## rhombohedral ScTiP₂ (R3̄m, No. 166), lattice parameters set to ScHfP₂ values
HSE06 hybrid DFT results
theoretical band gap: 0.00 eV

## CoNi5Ir (I4mm)
PET-OMat-S (machine-learned potential) results
elastic constant C44: 140.2 GPa
Poisson's ratio (Hill average): 0.297
longitudinal speed of sound in a polycrystal: 5.526 km/s
transverse speed of sound in a polycrystal: 2.968 km/s
elastic Debye temperature: 437.6 K